Calculated properties

Within hybrid DFT (HSE06), V5WRu4 (P4/mmm) is found to have a formation enthalpy of -0.3 eV per atom.
Within LAK, GaHf₆InN (#216) (remark: doubtful: it includes the strain energy of another functional's geometry) is found to have a formation enthalpy of -0.5 eV per atom.